DFT results

Formula; Symmetry; Theory; Enthalpy of formation [eV per atom]
SnNiCu; I4/mmm; GGA-PBE; -0.11
Sn3GePb2; Imm2; PET-MAD-S 1.6 (machine-learned potential); 0.12
KNbS3; R3m; DFT-LDA; -1.23
Al2SeS; Pmn21; PET-MAD-S 1.6 (machine-learned potential); -0.87